Simulation summary

## cubic Cd1 Pd3 (space group Pm-3m), constrained to the Pd3In lattice
r2SCAN meta-GGA results
avg. NN distance r_NN: 2.832 Å
average distance from the Cd site to its 12 nearest neighbors: 2.832 Å

## tetragonal Fe2 Mg1 Mn1 N1 (space group P4/mmm), (001) plane strained biaxially by +2%, remaining dimensions unchanged
DFT (PBEsol) results
avg. NN distance r_NN: 2.057 Å
shortest Mg–X distance (X in the first shell): 2.687 Å
longest Mg–neighbour distance in the first coordination sphere: 2.728 Å

## Ag3CuRu2 (space group Amm2), +1.5% biaxial strain in the (001) plane, other dimensions held
r2SCAN meta-GGA results
avg. NN distance r_NN: 2.727 Å
shortest Ru–X distance (X in the first shell): 2.674 Å
longest Ru–neighbour distance in the first coordination sphere: 2.982 Å

## monoclinic Ag4 Ni1 Pt1 Se4 (space group Cm), constrained to the Na4NiPtSe4 lattice
DFT (PBEsol) results
avg. NN distance r_NN: 2.498 Å
mean radius of the first coordination shell around the silver site: 2.907 Å

## monoclinic ordered In0.25Ga0.25Al0.5P0.5Sb0.25As0.25 (space group Cm), (010) plane strained biaxially by -3%, remaining dimensions unchanged
r2SCAN meta-GGA results
avg. NN distance r_NN: 2.418 Å
shortest Ga–X distance (X in the first shell): 2.409 Å
longest Ga–neighbour distance in the first coordination sphere: 2.530 Å

## tetragonal Ca2 F1 Ni1 O3 (space group P4/nmm), constrained to the Sr2NiO3F lattice
r2SCAN meta-GGA results
avg. NN distance r_NN: 2.147 Å
average distance from the Ca site to its 9 nearest neighbors: 2.642 Å

## rhombohedral ordered Mg0.5Hg0.5S0.25Te0.75 (space group R3m), constrained to the Cd2Hg2STe3 lattice
r2SCAN meta-GGA results
avg. NN distance r_NN: 2.711 Å
average distance from the Mg site to its 4 nearest neighbors: 2.758 Å

## Sn2Si4C3Ge3 (space group Pmm2), +2% biaxial strain in the (010) plane, other dimensions held
r2SCAN meta-GGA results
avg. NN distance r_NN: 2.138 Å
shortest Sn–X distance (X in the first shell): 2.261 Å
longest Sn–neighbour distance in the first coordination sphere: 2.298 Å

## orthorhombic Ga1 O6 Y3 (space group Cmc21), +2.4% axial strain along [100] at fixed cross-section
HSE06 hybrid DFT results
avg. NN distance r_NN: 2.037 Å
shortest Y–X distance (X in the first shell): 2.202 Å
longest Y–neighbour distance in the first coordination sphere: 2.588 Å

## tetragonal Cr2 Rh3 (space group I4/mmm), shear strain of +2.25% between the [110] and [001] directions
r2SCAN meta-GGA results
avg. NN distance r_NN: 2.530 Å
shortest Rh–X distance (X in the first shell): 2.516 Å
longest Rh–neighbour distance in the first coordination sphere: 2.856 Å

## rhombohedral Co3 Nb2 Pt1 (space group R-3m), +2% axial strain along [1-100] at fixed cross-section
r2SCAN meta-GGA results
avg. NN distance r_NN: 2.541 Å
shortest Nb–X distance (X in the first shell): 2.790 Å
longest Nb–neighbour distance in the first coordination sphere: 3.072 Å

## SrBi2S4 (space group R-3m), on the lattice of CaBi2S4
r2SCAN+D3(BJ) results
avg. NN distance r_NN: 2.802 Å
average distance from the Sr site to its 6 nearest neighbors: 2.920 Å